Calculated properties

fluorosilicate glass (SiOF) with 7% F (modelled as Si36F8O68), reaction Si-O + H2 → Si-H + H-O of one molecule with one Si-O bond, at one 1.62 Å bond picked as typical, with the attacked Si bonded to 4 O, and the leaving O to 2 Si at an angle of 128° to the bond, at the transition state by r2SCAN+rVV10 (remark: the glass is a bond-switching model; a higher saddle may lie on the way) → magnitude of the imaginary frequency with all other glass atoms fixed 898 cm⁻¹, distance of the departing oxygen atom from the attacked silicon atom 1.81 Å, Si–H attack distance (target atom to the attacking atom of the molecule) 1.67 Å, d(H_attacking–H_transferred) 1.24 Å, O···H distance (leaving atom to transferred atom) 1.08 Å
gaseous Fe(CO)4(SMe2), name: tetracarbonyl(dimethyl sulfide)iron by r2SCAN-D4//ωB97X-D3(BJ) (remark: not checked against measurements; the double hybrid and the other functionals disagree) → vertical ionization potential 7.70 eV, adiabatic ionization potential 7.13 eV, AEA (anion consists of loosely bound fragments) 1.44 eV
Al(CH₃)₂ClI adsorbed on Al-terminated γ-TiAl(110) by optB88-vdW//rev-vdW-DF2 (remark: the same calculation in rev-vdW-DF2 missed its lab check) → formation energy relative to Al(s), CH₄(g), HCl(g), HI(g) and H₂(g) -2.82 eV
Si–C bond scission by water in the low-k SiOCH cluster model SiF₃–CH₃ under aqueous conditions, 4 additional explicit water molecules, pure water, associative mechanism by DLPNO-CCSD(T)/CBS//B3LYP-D4 plus ωB97M-V/SMD solvation (remark: this method missed its lab check) → overall free-energy barrier ΔG‡ (25 °C, largest climb from the reactants or any earlier minimum) 165.2 kJ/mol, common logarithm of the transition-state theory (TST) rate per bond per second in pure water at 25 °C -16.2